HSE gives monoclinic BaCaH2O2At2 [Cm, No. 8] a mean distance from Ca to its 3 nearest neighbours of 2.353 Å and a mean distance from Ba to its 3 nearest neighbours of 2.622 Å.
HSE predicts that monoclinic Sr3Ca5N4Se [Cm, No. 8] has a mean distance from Ca to its 3 nearest neighbours of 2.457 Å and a mean distance from Sr to its 3 nearest neighbours of 2.658 Å.